Simulation summary

We ran r²SCAN on LuNiGa₅ (space group P4/mmm) (+3% biaxial strain in the (001) plane) and found that its mean density of states in a window of roughly ±0.2 eV centred on EF is 0.352 states/eV per atom, its elastic strain energy is 15.32 meV atom⁻¹ and its mean in-plane stress σ∥ (positive = tensile) is 4.742 GPa.
When ZrIr₃Ge₂Si₂ (space group Pm) is calculated with PBEsol, the formation energy is -0.45 eV per atom.